DFT results

1. TaNb2MoC4 (Cm): r2SCAN+SOC (remark: doubtful: it includes the strain energy of another functional's geometry) E_f -0.5 eV atom⁻¹
2. silver copper iodide AgCu2I4 (P-42m, No. 111): DFT-PBEsol E_f -0.3 eV atom⁻¹
3. ZrRu5Si4 (P4/mmm): r2SCAN+SOC (remark: doubtful: it includes the strain energy of another functional's geometry) E_f -0.6 eV atom⁻¹
4. ruthenium rhodium phosphide RuRhP (F-43m, No. 216): PET-OMat-S (machine-learned potential) E_f -0.5 eV atom⁻¹
5. C20H14P2O2 (P-1): SOGGA11 (remark: doubtful: it includes the strain energy of another functional's geometry) E_f 0.0 eV atom⁻¹
6. tantalum platinum antimonide TaPt6Sb (P4/mmm, No. 123): hybrid DFT (HSE06) E_f -0.6 eV atom⁻¹
7. Li2BaPH (Cmcm, No. 63): DFT-PBEsol E_f -0.8 eV atom⁻¹
8. Nb5Ag3 (C2/m): DFT (LDA) (remark: doubtful: it includes the strain energy of another functional's geometry) E_f 0.3 eV atom⁻¹